Simulation summary

Crystal  Space group  Functional  Density of states within about 0.4 eV of the Fermi level [states/eV per atom]
Ni₇V  Amm2  LDA (VWN)  1.576